We ran DFT-r2SCAN on β-Ga2Se3 [Cc] and found that its electronic permittivity by r2SCAN is 7.08. When Ga2Se3 (phase not stated) is measured, the electronic permittivity is 8.9. When SrAl2S4 [Cccm] is calculated with DFT-r2SCAN, the formation energy is -1.69 eV per atom.